DFT results

DFT-r2SCAN gives Dy deposited on GaP (110) an interface energy of -2.97 J/m².
r2SCAN with HSE06 band edges gives the Ti3Zr/Al2O3 interface (remark: a learned potential made the glass; doubtful) a hole barrier of 4.77 eV.
r2SCAN+rVV10 gives 6H SiC (10-10) covered by hexagonal AlN (10-10) a shortest distance across of 1.76 Å and an interface dipole of -1.82 eV.
r2SCAN+rVV10 with HSE06 band edges predicts that a hexagonal NiSb (10-10)/rhombohedral Al2O3 (11-23) Schottky contact (remark: this method failed a lab check: a barrier's change between two metals on one substrate) has an electron barrier of 4.96 eV and a hole barrier of 3.24 eV.